Simulation summary

Calculations on Ge-site As in Ba5Ge2Bi (Fmmm) (1 out of 8) with HISS yield a density of states within about 0.4 eV of the Fermi level of 0.302 states/eV per atom. With HSE06 hybrid DFT, we obtain for W substituting for Zr in MgSc2Zr (P4/mmm) (1 in 8) a density of states within about 0.4 eV of the Fermi level of 0.738 states/eV per atom. With HSE06 hybrid DFT, we obtain for a neutral missing Cu atom in GdAgCu4 (F-43m) (24-atom supercell) a density of states within about 0.4 eV of the Fermi level of 0.356 states/eV per atom, a spin polarisation near the Fermi level of -11.47 %, a net spin moment of the cell of 29.81 μB and a largest spin moment on one atom of 7.161 μB. With r²SCAN+SOC, we obtain for a neutral missing Zn atom in TiNbZn2 (P4/mmm) (32-atom supercell) a density of states within about 0.4 eV of the Fermi level of 0.711 states/eV per atom.